Calculated properties

crystal; symmetry; system; functional; remark; result
4H-SiC; P63mc; interstitial C next to interstitial C, in its lowest form at each charge; HSE06; not checked against measurements; "ε(+1/0) − E_VBM at ΔV/V = -1.5% (hydrostatic) 0.725 eV; ε(+1/0) − E_VBM at ΔV/V = +1.5% (hydrostatic) 0.667 eV; ε(+1/0) − E_VBM at -2% biaxial (001) strain 0.707 eV; ε(+1/0) − E_VBM at +2% biaxial (001) strain 0.519 eV; (+1/0) charge transition level above the VBM at -1% strain under uniaxial stress along [100], most favorable defect orientation 0.607 eV; (+1/0) charge transition level above the VBM at +1% strain under uniaxial stress along [100], most favorable defect orientation 0.623 eV"
baddeleyite-type HfO₂; -; C-for-O substitution neighboring a Sc-for-Hf substitution, minimum-energy configuration at every charge state; HSE06; "the supercell may bias an open shell's anisotropy; its two charges lie on unlike sites or axes; not checked against measurements"; "ε(+3/+2) − E_VBM at ΔV/V = -1.5% (hydrostatic) 2.644 eV; ε(+3/+2) − E_VBM at ΔV/V = +1.5% (hydrostatic) 2.896 eV; ε(+3/+2) − E_VBM at +2% biaxial (001) strain 2.880 eV; defect level E(+3/+2) − Ev, uniaxially stressed along [100] to -1% strain 2.766 eV; defect level E(+3/+2) − Ev, uniaxially stressed along [100] to +1% strain 2.768 eV"